Calculated properties

According to r2SCAN+rVV10, the reaction PhCOOH → C7H5O2* + H* (by O-H scission; PhCOOH = benzoic acid) on clean ruthenium (0001) surface (in-plane cell area 1.01 nm²) (remark: not checked against measurements) has a reaction energy before product desorption, relative to the separated reactants of -4.18 eV.